At the PBEsol level, YCo2Zn (space group R3m) (remark: without LO-TO splitting) shows a highest phonon wavenumber at q = 0 (without LO–TO splitting) of 248 cm⁻¹.